compound & system & functional & remark & E$_{seg}$ at the most stable site (reference: most stable site in bulk Ir, negative = bound) [eV] \\
\hline
Ta-doped Σ5 (210)[001] symmetric tilt grain boundary in fcc Ir & 1.21 solute atoms per nm² & RPBE & the same calculation in r2SCAN missed its lab check & -0.16 \\